Within HSE06 (partly with r2SCAN force constants) + T-matrix and Boltzmann transport, a Sn_{Si} center in 4H-silicon carbide (polytype 4H, site Si_h, defect charge q = 0, defect conc. 1E20/cm3, directional avg.) (remark: the same calculation in r2SCAN missed its lab check; from a small supercell, whose images affect the defect strongly) is found to have a lattice thermal conductivity at 300 K (with only the defect's mass change) of 177 W/(m K) and a lattice thermal conductivity at 300 K (with only the defect's force-constant change) of 382 W/(m K).